Computed values

bare Mo(110), surface Mo atom (bonded to 10 Mo, and to Si of the adsorbate; 0.1 Å above the adsorbate-free surface's top heavy atom) beside intact adsorbed SiH3, coverage 0.89 per nm² by RPBE ΔSCF on r2SCAN+rVV10 geometries (remark: its lab check passed, but had no case like this; at best metastable, as a reacted form is lower) -> Mo 3d5/2 BE (vs. EF, one-point calibration to experiment) 227.65 eV, Mo 3d5/2 core-level shift with respect to the substrate line -0.24 eV